DFT results

| Formula | Space group | Case | Functional | Mean atomic volume [Å3/atom] |
|---|---|---|---|---|
| orthorhombic ScPb2TaO6 | Pmm2 | - | GGA-PBEsol | 13.6 |
| monoclinic ZrPtS4 | P2/m | +0.75% biaxial strain in the (100) plane | PET-OMAD-S+D3(BJ) (machine-learned potential) | 18.5 |
| NiCu3 | R-3m | - | GGA-PBEsol | 11.0 |
| Li2Sn2C3 | R3m | - | GGA-PBE | 14.6 |